Simulation summary

- LuZrCo2Si6 (space group Amm2, No. 38): a learned potential, quasi-harmonic to first order, on a structure that the potential relaxed and DFT didn't thermal expansion along c at 300 K by a learned potential 5.9 10⁻⁶/K
- mcconnellite (CuCrO2): a learned potential, quasi-harmonic to first order, on a structure that the potential relaxed and DFT didn't thermal expansion along c at 300 K by a learned potential 1.4 10⁻⁶/K
- CaCo2B2 (space group I4/mmm, No. 139): a learned potential, quasi-harmonic to first order, on a structure that the potential relaxed and DFT didn't thermal expansion along c at 300 K by a learned potential 13.4 10⁻⁶/K
- Sm2WSiO8 (space group I-4m2, No. 119): a learned potential, quasi-harmonic to first order, on a structure that the potential relaxed and DFT didn't thermal expansion along c at 300 K by a learned potential 7.7 10⁻⁶/K
- rocksalt BaSe (space group Fm-3m, No. 225): a learned potential, quasi-harmonic to first order, on a structure that the potential relaxed and DFT didn't thermal expansion along c at 300 K by a learned potential 12.1 10⁻⁶/K
- GdNiZnGa3 (space group Cmcm, No. 63): a learned potential, quasi-harmonic to first order, on a structure that the potential relaxed and DFT didn't thermal expansion along c at 300 K by a learned potential 15.8 10⁻⁶/K
- TaPO2N2 (space group I41md, No. 109): a learned potential, quasi-harmonic to first order, on a structure that the potential relaxed and DFT didn't thermal expansion along c at 300 K by a learned potential 3.0 10⁻⁶/K